First-principles data

| Compound | Symmetry | Theory | Plasma energy [eV] | Root-mean-square Fermi velocity [×10⁵ m/s] | Electrical resistivity times electron MFP [×10⁻¹⁶ Ω m²] | Minimum unscreened plasma frequency [eV] | Largest principal plasma frequency [eV] | Best-axis ρλ [×10⁻¹⁶ Ω m²] |
|---|---|---|---|---|---|---|---|---|
| orthorhombic Mg₂Rh₃Zn | Cmmm | r²SCAN | 6.52 | 7.05 | 8.32 | 6.22 | 6.82 | 7.28 |
| Nb3W2Mo2 | P-1 | r²SCAN | 7.05 | 7.90 | 8.15 | 6.71 | 7.55 | 7.05 |
| Pt7SnSb2 | I4/mmm | r²SCAN | 3.46 | 6.44 | 28.3 | 3.36 | 3.66 | 26.9 |
| rhombohedral AlCu₆GaSr₂ | R3̄m | r²SCAN | 3.41 | 4.42 | 19.5 | 3.13 | 3.54 | 18.6 |